First-principles data

m-HfO2, lithium-indium pair (Li_{i}–In_{Hf}), charge +1, spin 1/2, about C1 symmetry, nucleus: O with 3 Hf at 2.13 to 2.16 Å and 1 O at 2.33 Å, with the most spin / DD-PBE0 on HSE06 geometries / isotropic ¹⁷O hyperfine coupling a -50.3 MHz / axial ¹⁷O hyperfine coupling b (A∥ = a + 2b) -76.6 MHz / quadrupole coupling eQVzz/h of ¹⁷O -7.99 MHz / net spin on the atom (in its Voronoi cell) 0.479 electrons
rutile GeO2, gallium-aluminum pair (Ga_{Ge}–Al_{Ge}), charge -1, spin 1/2, about Cs symmetry, nucleus: O with 1 Ge at 1.95 Å, 1 Al at 1.98 Å and 1 Ga at 2.05 Å, with the most spin / PBEsol on HSE06 geometries / isotropic ¹⁷O hyperfine coupling a -17.2 MHz / axial ¹⁷O hyperfine coupling b (A∥ = a + 2b) -60.9 MHz / quadrupole coupling eQVzz/h of ¹⁷O -2.29 MHz / net spin on the atom (in its Voronoi cell) 0.410 electrons
rutile TiO2, fluorine-fluorine pair (F_{O}–F_{O}), charge 0, spin 1, about C2 symmetry, nucleus: O with 3 Ti at 1.89 to 2.03 Å, 2.03 Å from the atom with the most spin, mean of 2 alike / DD-PBE0 on HSE06 geometries / isotropic ¹⁷O hyperfine coupling a 2.52 MHz / axial ¹⁷O hyperfine coupling b (A∥ = a + 2b) -1.02 MHz / quadrupole coupling eQVzz/h of ¹⁷O 1.26 MHz / net spin on the atom (in its Voronoi cell) 0.011 electrons
MgO in #225, titanium-gallium pair (Ti_{Mg}–Ga_{Mg}), charge 0, spin 1/2, about C2v symmetry, nucleus: O with 5 Mg at 2.01 to 2.16 Å and 1 Ga at 2.24 Å, 3.5 Å from the atom with the most spin, mean of 2 alike / r²SCAN on HSE06 geometries (remark: this charge is never the stable one; in a test radical the isotropic part was over 25% off the all-electron value) / isotropic ¹⁷O hyperfine coupling a 11.5 MHz / axial ¹⁷O hyperfine coupling b (A∥ = a + 2b) 1.43 MHz